cubic perovskite SrCrO3 [Pm-3m] was studied in r2SCAN, where its net magnetization equals 0.0 μB per atom.